With the single-layer tool (HSE06, on r²SCAN+rVV10's structure), we obtain for BiSbTe$_3$ [R3m, rhombohedral] a HSE06 band gap of the free-standing monolayer of 1.20 eV.

Calculations on tetradymite-type Sb$_2$Te$_2$Se with the single-layer tool (HSE06, on r²SCAN+rVV10's structure) yield a HSE06 band gap of the free-standing monolayer of 1.02 eV.